{"compound": "TiAuIn2", "space_group": "P4/mmm", "method": "BLYP", "electronic DOS in a window of about ±0.2 eV centered on the Fermi energy [states/eV per atom]": 0.626, "average vF [10⁵ m/s]": 3.871}
{"compound": "HfZrIn", "space_group": "I4mm", "method": "HISS", "electronic DOS in a window of about ±0.2 eV centered on the Fermi energy [states/eV per atom]": 0.752, "average vF [10⁵ m/s]": 4.112}